Q: What does TASK on r2SCAN geometries give for the P63mc phase of ZnO incorporating 2.6×10²¹ Si atoms per cm³ in place of 6.25% of its Zn atoms (neutral dopants arranged periodically, fixed undoped r2SCAN cell, without spin-orbit interaction) (remark: not checked against measurements)?
A: The number of free electrons per dopant is 2.

Q: What does DFT-PBEsol give for Mo_3/θ-TaN(0001) with 1 ML NH occupying the next N sites (lowest-energy 2D structure, lying flat) (remark: an idealized termination)?
A: The shortest Mo-Mo distance within the cluster is 2.15 Å, the shortest distance to a surface N atom is 2.08 Å, the net Bader charge on the cluster is 1.43 e, the net Hirshfeld spin moment on the cluster is 2.4 μB and the adhesion energy against the free cluster frozen in this shape (positive if bound) is 3.68 eV.

Task: estimate the r2SCAN+rVV10 result for tetragonal (P42/nmc) ZrO2 with Ga on 12.5% of the cation sites and F on 6.25% of the anion sites (stress-free, one quasi-random Zr28Ga4O60F4 cell) (remark: the tetragonal cell is distorted, and is tetragonal only on average).
Answer: density 5.971 g/cm³ and effective polar phonon frequency 245 cm-1

Q: What does r2SCAN-D4//ωB97X-D3(BJ) give for the gas-phase ion-pair formation e⁻ + AlMe2Et → AlMe2⁺ + C2H5⁻ + e⁻ (remark: not checked against measurements)?
A: The thermochemical threshold energy at 0 K is 9.67 eV.

Task: estimate the HSE06 on r2SCAN+rVV10 geometries result for Ge-doped wurtzite AlN with Ge on 6.25% of cation sites and charge-compensating vacancies on 2.08% of cation sites (0 GPa, one Al44Ge3N48 quasirandom supercell, spatially uniform +P to −P switching through P6_3/mmc).
Answer: calculated band gap (at the transition state) 4.17 eV

Task: estimate the transition-state theory on optB88-vdW//r2SCAN+rVV10 result for the reaction Ru(tmm)(CO)3 → C7H5O3Ru* + H* (by C-H scission, and then H2O leaves to the gas, taking the surface's OH with it; Ru(tmm)(CO)3 = tricarbonyl(trimethylenemethane)ruthenium) on wurtzite-type CoO(0001) surface with a bridging OH coverage of 5.7 nm⁻² (model of the native oxide of Co) (cell footprint 1.40 nm², gas pressure set to 10 Pa) (remark: r2SCAN+rVV10 missed its lab check on sticking probabilities; a lower path may exist; this method nearly closes the oxide's gap; with estimated vibrations).
Answer: Arrhenius activation energy of the reaction from the adsorbed state (250 °C) 0.78 eV, log10 of the rate constant of the reaction from the adsorbed state in s⁻¹ (250 °C) 5.0, log10 of the reverse rate constant in s⁻¹ (250 °C) 8.3 and log10 of the reaction probability per collision (250 °C) -9.1

Q: What does HSE06 on r2SCAN geometries give for an In atom (bonded to 6 O; 3.95 Å from the defect) at an O vacancy holding two H (charge +2; as one H on metal and a hydroxyl; the missing O was bonded to 2 Ga and 1 Zn; nearest metals Ga at 1.8 Å, Ga at 1.9 Å, Zn at 2.1 Å, Ga at 2.5 Å and Ga at 3.7 Å) in amorphous InGaZnO_x (In/Ga/Zn molar ratio 2/1/1) (remark: such values missed their lab check, which had only other elements; a learned potential made the glass; the sign means little, as η is near 1)?
A: The quadrupole coupling C_Q of ¹¹⁵In is -193 MHz.

Q: What does ωB97M-V//ωB97X-D3(BJ) give for removal of a neutral NO fragment from Co(CO)2(NO)⁺ in vacuum to leave Co(CO)2⁺ (remark: not checked against measurements; unsure, as CCSD(T) disagrees; spin-contaminated)?
A: The dissociation energy at 0 K is 0.90 eV.

Task: estimate the DFT-HSE06 result for interstitial O next to a Si dopant on an In site (O_i–Si_In) in bixbyite In2O3 (charge +2, spin 1/2, on the In site with 6 O at a mean 2.19 Å, about C1 symmetry, nucleus: In with 6 O at 2.10 to 2.31 Å, 3.22 Å from the atom with the most spin).
Answer: quadrupole coupling eQVzz/h of ¹¹⁵In 203 MHz, field-gradient asymmetry η 0.29, net spin on the atom (in its Voronoi cell) 0.001 electrons, net s spin on the atom (in its PAW sphere) -0.001 electrons and net d spin on the atom (in its PAW sphere) 0.002 electrons

Task: estimate the PBE0-D3(BJ)//ωB97X-D3(BJ) result for the gas-phase dissociative electron attachment e⁻ + 1-C6H12 → nPr + allyl⁻ (parent molecule: 1-hexene, allyl: allyl radical) (remark: not checked against measurements).
Answer: thermochemical threshold energy at 0 K 2.56 eV

Task: estimate the r2SCAN+rVV10 with HSE06 band edges result for Sn on S's site in 3R-MoS2 (space group R3m) (on the 3a site with 3 Mo neighbours at a mean 2.40 Å, in the growth that favours it most, with chemical potentials relative to the elements of 0 eV for Sn and -1.49 eV for S) (remark: not converged with the cell's size; not checked against measurements).
Answer: formation energy with Fermi level at valence band top (charge +1) 1.53 eV, formation energy with Fermi level at valence band top (charge 0) 1.67 eV, formation energy with Fermi level at valence band top (charge -1) 2.28 eV, formation energy with Fermi level at valence band top (charge -2) 3.24 eV and formation energy with Fermi level in mid gap 1.56 eV

Task: estimate the r2SCAN+rVV10 result for Hf(OiPr)4 adsorbed on bare Ru(0001) (molecularly adsorbed at 0.63 per nm²) (remark: this method missed its lab check; counts from the monomer, though the vapour can be largely dimers).
Answer: adsorption energy (negative if bound) -3.45 eV

Task: estimate the B2GP-PLYP-D3(BJ)//ωB97X-D3(BJ) result for the gas-phase dissociation Mn(iPr-amd) → Mn + iPr-amd (iPr-amd: N,N'-diisopropylacetamidinato) (remark: not checked against measurements).
Answer: bond dissociation energy at 0 K 2.83 eV

Task: estimate the ωB97M-V/SMD//B3LYP-D4 result for the NH3-aided reaction of Si(NHSiH3)2(OH)-NHSiH3 (SiN cluster model) with liquid water to break the Si-N bond (3 additional explicit water molecules, 1 M etchant, associative mechanism) (remark: this method missed its lab check; ωB97M-V's Si-N barriers are far below those from measured etch rates).
Answer: Gibbs energy barrier at 25 °C (largest rise from the reactants or any minimum reached first) 70.5 kJ/mol, log10 of the Eyring rate per bond in s⁻¹ (25 °C, 1 mol/L of etchant) 0.4 and log10 of the second-order Eyring rate constant per bond in L mol⁻¹ s⁻¹ (25 °C, dilute limit) 0.4

Task: estimate the DFT-r2SCAN result for a Si dangling bond (backed by two Si and one O) near the interface of SiO2 on Si(001) under 1.5% biaxial compression (in the silicon, 0.8 Å away from interface 2) (remark: one site in one model; the same calculation in HSE06 failed its lab check).
Answer: transition level above valence band of Si (+1/0) 0.20 eV

Task: estimate the r2SCAN+rVV10 result for polar orthorhombic (Pca21) Hf0.5Zr0.5O2 with In on 6.25% of the cation sites and Ta on 6.25% of the cation sites (stress-free, one quasi-random Hf14Zr14In2Ta2O64 cell, uniform polarization reversal through the tetragonal structure) (remark: this method missed its lab check; real films switch at far lower fields).
Answer: intrinsic coercive field from the path's steepest slope (forward) 13.5 MV/cm and intrinsic coercive field from the path's steepest slope (backward) 14.7 MV/cm

Q: What does B2GP-PLYP-D3(BJ)//ωB97X-D3(BJ) give for the ionizing collision of an electron with a free PHBr2 molecule producing PHBr + Br⁺ + 2e (remark: not checked against measurements)?
A: The thermochemical threshold energy at 0 K is 14.28 eV.

Q: What does rev-vdW-DF2 give for a single Ru adatom on monolayer 1T-SnS2 (remark: the same calculation in r2SCAN+rVV10 missed its lab check on barriers; assumes that the spin changes freely along the path; functionals disagree on its spin)?
A: The hopping diffusion barrier in the easiest direction is 2.538 eV.

Task: estimate the B2GP-PLYP-D3(BJ)//ωB97X-D3(BJ) result for the gas-phase dissociative ionization e⁻ + Si(NMe2)3(NEtMe) → Si(NMe2)2(NEtMe) + NMe2⁺ + 2 e⁻ (remark: not checked against measurements; a ground state's spin is unsure; the ion is taken intact, though it has a lower isomer).
Answer: thermochemical threshold energy at 0 K 13.03 eV

Task: estimate the r2SCAN-D4//ωB97X-D3(BJ) result for the gas-phase ion-pair formation e⁻ + Ga(SMe)3 → Ga(SMe)2⁺ + SMe⁻ + e⁻ (remark: not checked against measurements).
Answer: thermochemical threshold energy at 0 K 8.31 eV

Task: estimate the PBE0-D3(BJ) result for the gas-phase reaction Bi(iPr)Cl2 → BiCl2 + iPr (remark: not checked against measurements).
Answer: bond dissociation enthalpy at 298 K 184.5 kJ/mol and reaction entropy at 298 K and 1 bar 187 J/(mol K)

Task: estimate the HSE06 on r2SCAN geometries result for an In atom (bonded to 5 O at 2.09 to 2.13 Å) in InGaZnO4 in a low-density amorphous state at 4.75 g/cm³ (quenched structure 3, no defects) (remark: such values missed their lab check, which had only other elements; a learned potential made the glass).
Answer: quadrupole coupling C_Q of ¹¹⁵In 188 MHz

Q: What does HSE06 on r2SCAN geometries give for an In atom (bonded to 6 O; 2.79 Å from the defect) at interstitial H (charge -1; as a hydroxyl; nearest metals Ga at 2.4 Å, Zn at 2.6 Å, In at 2.8 Å, In at 2.9 Å and Ga at 3.2 Å) in amorphous In-Ga-Zn oxide (In:Ga:Zn = 1:4:1) (remark: such values missed their lab check, which had only other elements; a learned potential made the glass; metals trap two of the electrons, and in HSE06 such forms are almost never as stable as charge +1; the sign means little, as η is near 1)?
A: The quadrupole coupling C_Q of ¹¹⁵In is 135 MHz.

Task: estimate the LAK on r2SCAN geometries result for an O atom (neighbours Ga at 1.85 Å (which has 4 O), Ga at 1.98 Å (5 O), In at 2.13 Å (5 O); 3.13 Å from the defect) at an O vacancy (charge 0; the missing O was bonded to 4 In; nearest metals In at 1.9 Å, In at 2.1 Å, In at 2.2 Å, Ga at 3.3 Å and In at 3.6 Å) in In-Ga-O in the amorphous phase (In:Ga at. ratio 1:2) (remark: such values missed their lab check; a learned potential made the glass).
Answer: quadrupole coupling C_Q of ¹⁷O 3.22 MHz and field-gradient asymmetry η 0.28

Q: What does HSE06 on r2SCAN+rVV10 geometries give for antipolar Pbca Hf0.5Zr0.5O2 co-doped with 12.5% Y and 6.25% Ge on the cation sublattice and charge-compensated by 3.12% vacancies on the O sublattice (σ = 0, single SQS configuration, Hf13Zr13Y4Ge2O62) (remark: not checked against measurements)?
A: The highest filled level relative to the polar Pca21 phase's (aligned at the anions) is -0.07 eV and the lowest empty level relative to the polar Pca21 phase's (aligned at the anions) is -0.15 eV.

Q: What does harmonic transition-state theory on optB88-vdW//rev-vdW-DF2 give for the reaction Al(CH3)ClI* → Al(CH3)Cl* + I* on Al-terminated θ-CuAl2(001) (remark: the same calculation in rev-vdW-DF2 missed its lab check on barriers)?
A: The log10 of the forward rate constant in s⁻¹ (200 °C) is 10.8, the log10 of the forward rate constant in s⁻¹ (300 °C) is 11.1, the log10 of the forward rate constant in s⁻¹ (400 °C) is 11.4, the log10 of the backward rate constant in s⁻¹ (300 °C, per site at unit coverages) is 11.5 and the log10 of the reaction probability per collision from the gas (300 °C) is 0.0.

Q: What does DFT-r2SCAN give for the Al vacancy on Al-terminated D513 Ni2Al3(10-10) (without reconstruction, thermodynamically most stable termination) (remark: this method missed its lab check on pure metals' adatoms)?
A: The migration barrier (along [010]) is 1.54 eV, the activation energy of diffusion, formation plus migration (along [010], stoichiometric crystal at 300 °C) is 2.43 eV, the migration barrier (across [010]) is 2.15 eV and the activation energy of diffusion, formation plus migration (across [010], stoichiometric crystal at 300 °C) is 3.05 eV.

Q: What does detailed balance with unit sticking on RPBE//rev-vdW-DF2 give for Al(EtCp) adsorbed on Al/Ir-terminated IrAl(110) (remark: the same calculation in rev-vdW-DF2 missed its lab check on binding energies)?
A: The log10 of the desorption rate constant in s⁻¹ (200 °C) is -8.9, the log10 of the desorption rate constant in s⁻¹ (300 °C) is -4.3 and the log10 of the desorption rate constant in s⁻¹ (400 °C) is -1.0.

Task: estimate the optB88-vdW//r2SCAN+rVV10 result for the reaction O-H* + Hf(NMe2)4 → O-Hf(NMe2)3* + HNMe2 (Hf(NMe2)4 = tetrakis(dimethylamido)hafnium) at a full inhibitor layer of trimethoxy(propyl)silane (bound by Si(nPr)(OMe)3 + H* → SiC5H13O2* + CH4O; 2.3 per nm²), less one molecule per cell, on hydroxylated monoclinic ZrO2(-111), with 4.5 bridging OH per nm² (1.33 nm² cell) (remark: not checked against measurements).
Answer: transition-state energy (relative to the separated reactants) -1.91 eV, activation barrier (from the adsorbed state) 0.28 eV, shift of the transition-state energy by the inhibitor (inhibited less uninhibited surface, each at its best site) 0.31 eV, reaction energy (from the separated reactants to the adsorbed products) -2.70 eV and reaction energy (from the separated reactants to the separated products) -2.80 eV

Task: estimate the r2SCAN-D4//ωB97X-D3(BJ) result for the gas-phase dissociative ionization e⁻ + SnCl4(PMe3) → SnCl4⁺ + PMe3 + 2 e⁻ (remark: not checked against measurements).
Answer: thermochemical threshold energy at 0 K 11.99 eV

Q: What does TASK give for a vacant O site near the interface of amorphous Al2O3 on bixbyite-phase In2O3(001) (7.3 Å into the bixbyite In2O3 from interface 1, at a site bonded to 4 In) (remark: one site in one model; not converged with the cell's size; the same calculation in HSE06 missed its lab check)?
A: The transition level above valence band of bixbyite In2O3 (+2/+1) is 2.30 eV.

Q: What does a collision-limit estimate on r2SCAN-D4//PBE0-D3(BJ) with Lindemann falloff give for the gas-phase reaction CH3C(CH2)NCH2 → CH3CCH2 + CH2N (remark: not checked against measurements)?
A: The log10 of an upper bound on the rate constant in s⁻¹ (300 °C, in 100 Pa of N2) is -10.3.